Simulation summary

* gamma-CuBr, (110) slab, 10.1 Å thick layer: PBE valence band maximum below the vacuum level 5.0 eV